Calculated properties

Task: estimate the LAK on r2SCAN geometries result for an O atom (of a hydroxyl; neighbours Zn at 1.99 Å (which has 4 O), In at 2.17 Å (6 O), In at 2.45 Å (6 O); H at 1.006 Å; 1.01 Å from the defect) at interstitial H (charge -1; as a hydroxyl; nearest metals Ga at 2.5 Å, Zn at 2.6 Å, Zn at 2.7 Å, In at 2.7 Å and Zn at 2.8 Å) in amorphous InGaZnO4 (cooled at 270 K/ps) (remark: such values missed their lab check; a learned potential made the glass; it may ionize in a larger cell; metals trap two of the electrons, and in HSE06 such forms are almost never as stable as charge +1; includes a lasting rearrangement of the glass).
Answer: ¹⁷O quadrupolar coupling constant C_Q -4.07 MHz and asymmetry parameter η of the electric field gradient tensor 0.48